* m-HfO2, Ba(Hf)-Zr(Hf) associate, charge -1, spin 1/2, about C1 symmetry, nucleus: Hf with 7 O at 2.00 to 2.74 Å, 2.74 Å from the atom with the most spin: DFT-HSE06 (remark: this charge is never the stable one; the isotropic part lacks core polarization) ¹⁷⁷Hf HFC principal value A_ii (lowest in magnitude) -14.8 MHz, principal component of A(¹⁷⁷Hf) with the second-largest magnitude -15.7 MHz, ¹⁷⁷Hf HFC principal value A_ii (greatest in magnitude) -16.0 MHz